First-principles data

r²SCAN gives La2Ni2Zn in Immm a Ni–Zn nearest-neighbor distance of 2.59 Å and a La–Ni nearest-neighbor distance of 2.89 Å.

r²SCAN gives Th2PuN5 in C2/c an E(VB) − E(VB−1) in the spin channel of the valence-band maximum of 0.10 eV.